compound & system & functional & remark & ⁶⁷Zn C_Q [MHz] & quadrupole asymmetry parameter η \\
\hline
InGaZnO4 (amorphous) & Zn atom (neighbours O at 1.90, 1.96 and 2.10 Å; H at 1.72 Å; nearest metal Zn at 2.94 Å; 1.72 Å from the defect) at an O vacancy holding one H (charge -1; as H on metal; the missing O was bonded to 3 In and 1 Zn; nearest metals In at 2.1 Å, Zn at 2.3 Å, In at 2.5 Å, In at 2.8 Å and Ga at 3.0 Å) & LAK on r2SCAN geometries & such values missed their lab check; a learned potential made the glass; it may ionize in a larger cell; metals trap two of the electrons, and in HSE06 such forms are almost never as stable as charge +1; includes a lasting rearrangement of the glass & 24.0 & 0.15 \\